Simulation summary

arsenic vacancy near the Al2O3/In0.5Ga0.5As(110) interface, 9.1 Å deep in In0.5Ga0.5As, measured from interface 2 (lower (110) face of In0.5Ga0.5As against Al2O3), 2 Ga + 2 In neighbours by DFT-HSE06 (remark: one site in one model; one charge is only metastable; this method missed its lab check) => thermodynamic charge transition level ε(+1/-1) referenced to the In0.5Ga0.5As valence band maximum 0.65 eV, EC − Et (+1/-1, In0.5Ga0.5As) -0.13 eV, Fermi level above the amorphous Al2O3 VBM at which charge states +1 and -1 have equal formation energy 4.02 eV, CTL (+1/-1) depth below the a-Al2O3 CBM 1.42 eV, thermodynamic charge transition level ε(-1/-2) referenced to the In0.5Ga0.5As valence band maximum 1.20 eV, EC − Et (-1/-2, In0.5Ga0.5As) -0.68 eV